formula & symmetry & method & result \\
\hline
CaMg$_4$Pd$_5$ & P4/mmm, #123 & r²SCAN & minimum Mg–Pd interatomic distance 2.72 Å; minimum Ca–Pd interatomic distance 3.04 Å \\
Ni3Cu & Cmmm & r²SCAN & distance between nearest copper atoms 2.46 Å; distance between nearest nickel atoms 2.46 Å \\